compound	functional	remark	result
loss of one H atom from adsorbed COOH to the surface, forming CO2* and H*, on Si-terminated NbSi2(10-12)	harmonic transition-state theory on rev-vdW-DF2	this method missed its lab check on barriers; the surface itself rearranges	log10 of the reverse rate coefficient in s⁻¹ per surface site at 300 °C, for unit coverages of the reacting species 4.2
the reaction AlH2Cl* → AlHCl* + H* on Ru(0001)	harmonic transition-state theory on optB88-vdW//rev-vdW-DF2	the same calculation in rev-vdW-DF2 missed its lab check on barriers	log10 of the reverse rate coefficient in s⁻¹ per surface site at 300 °C, for unit coverages of the reacting species 12.7; base-10 logarithm of the reactive sticking coefficient at 300 °C 0.0